DFT results

- TiAl [C2/m, monoclinic], (001) surface, film 17.3 angstroms in thickness: optB86b-vdW DOS near E_F (about ±0.2 eV) 0.818 states/eV per atom
- NiSi, (001) film, about 14 Å thick, with Pt for the outermost Ni: DFT-PBEsol DOS near E_F (about ±0.2 eV) 0.333 states/eV per atom
- AlN [Fm-3m], (110) surface, 11.5 Å film: PBE+D4 calculated electronic band gap 1.2 eV [experiment: bulk AlN (wurtzite, P63mc): band gap = 6.2 eV (298 K)]
- MgCl₂ [Pmma, orthorhombic], sheet, thickness 1 layer: r²SCAN+D3(BJ) cleavage energy 0.2 J m⁻²
- TiO₂(B) [C2/m, monoclinic], (100) surface, film 11.5 angstroms in thickness: SevenNet-0 (machine-learned potential) E_surf 0.7 J m⁻² [experiment: TiO2 (rutile, P42/mnm): mean surface energy = 2.2 J/m² (surface enthalpy)]
- Re₃S₄Cl [P1̄, triclinic], sheet, 2-layer: DFT-PBE calculated electronic band gap 1.4 eV
- In₄GaSb₅ [Cm, monoclinic], (010) surface, film 4.6 angstroms in thickness: DFT-PBE average distance from each atom to its closest neighbor 2.763 angstrom, film thickness (nucleus to nucleus) 3.176 angstrom, shortest interatomic distance 2.645 angstrom
- BaZn₂P₂ [I4/mmm, tetragonal], Se_P defect, 1 out of 10: DFT-PBEsol substitutional energy -0.4 eV
- CdO, (110) film, about 8 Å thick, with Hg for the outermost Cd: hybrid DFT (HSE06) (remark: doubtful: this k-mesh is coarse for a metal) work function φ 5.9 eV
- NiCuAl [F-43m], (110) surface, 5.9 Å film: DFT (LDA) DOS near E_F (about ±0.2 eV) 0.357 states/eV per atom
- Hf₃Zr₂N₅ [Immm, orthorhombic], (010) surface, film 6.8 angstroms in thickness: DFT-PBEsol DOS near E_F (about ±0.2 eV) 0.413 states/eV per atom
- LaRu₂P₂ [I4/mmm, tetragonal], Sr_La defect, 1 out of 5: DFT (r2SCAN) substitutional energy 0.7 eV
- In₂SeS [P2₁/m, monoclinic]: PET-MAD-S 1.6+D3(BJ) (machine-learned potential) E_form -0.7 eV/atom
- Ge₂N₂O [Cmc2₁, orthorhombic], (010) surface, film 8.7 angstroms in thickness: PBE0@PBE calculated direct band gap 3.875 eV
- Sn₄SiGe₃ [P3m1, trigonal]: DFT (r2SCAN) cell parameter a 4.306 angstrom, lattice parameter c 14.12 angstrom
- Cd₁₀SeSTe₈ [Pm, monoclinic]: revPBE+D3(BJ) (remark: doubtful: it includes the strain energy of another functional's geometry) E_form -0.3 eV/atom